Crystal; Symmetry; Theory; Result
Lu3Pd2PtPb3; P-62m; DFT-r2SCAN; "share of sunlight that a flat surface absorbs 44 %; plasmonic quality −ε1/ε2 at 633 nm 0.00; reflectance at 633 nm 60 %; transmittance of daylight through a film 10 nm thick 26 %"
CaCu2Si2; I4/mmm, No. 139; r2SCAN+rVV10; "share of sunlight that a flat surface absorbs 43 %; plasmonic quality −ε1/ε2 at 633 nm 0.23; reflectance at 633 nm 44 %; transmittance of daylight through a film 10 nm thick 47 %; contrast of the reflectance between polarisations at 633 nm 15 points"